Crystal & Space group & Functional & Result \\
\hline
ScNi4Sn6 & I-42m & DFT-r2SCAN & unscreened plasma energy of the conduction electrons 3.73 eV; minimum unscreened plasma energy over polarizations 2.86 eV; lowest plasmon frequency 14.32 eV; solar absorptance αs (opaque) 41 %; T_lum (film thickness 10 nm) 20 %; width of the photon-energy range with hyperbolic dispersion 0.00 eV \\
rhombohedral Au4 La1 Mg1 Y2 & R-3m, rhombohedral & DFT-r2SCAN & unscreened plasma energy of the conduction electrons 3.44 eV; minimum unscreened plasma energy over polarizations 3.31 eV; lowest plasmon frequency 11.90 eV; −ε1/ε2 at 633 nm 0.94; solar absorptance αs (opaque) 36 %; T_lum (film thickness 10 nm) 39 % \\
tetragonal Ba1 Ge2 Ru2 & I4/mmm, tetragonal & DFT-r2SCAN & unscreened plasma energy of the conduction electrons 2.86 eV; minimum unscreened plasma energy over polarizations 2.53 eV; lowest plasmon frequency 12.38 eV; solar absorptance αs (opaque) 56 %; T_lum (film thickness 10 nm) 34 %; width of the photon-energy range with hyperbolic dispersion 0.00 eV \\
trigonal Au1 Mg1 P1 & P3m1, trigonal & DFT-r2SCAN & unscreened plasma energy of the conduction electrons 3.95 eV; minimum unscreened plasma energy over polarizations 3.49 eV; lowest plasmon frequency 14.92 eV; interband threshold energy Eib 0.70 eV; solar absorptance αs (opaque) 62 %; T_lum (film thickness 10 nm) 60 % \\